Task: estimate the r2SCAN+rVV10 result for the band of the antisymmetric C-H stretch of CH3 bonded to Si (10 modes per cell) at the reacting site after the step O-H* + SiMe3(NMe2) → O-SiMe3* + HNMe2 on α-cristobalite SiO2(101) with OSi(CH3)3 and OH surface densities of 2.4 and 2.4 nm⁻², respectively (computational cell 1.6 nm² in area) (remark: such values missed their lab check in r2SCAN+rVV10; one of several forms of this termination; the product may have lower forms).
Answer: intensity-weighted average harmonic wavenumber 3105 1/cm, Morse-corrected vibrational frequency 2979 1/cm and harmonic frequency ω of the deuterated analog (D for H) 2295 1/cm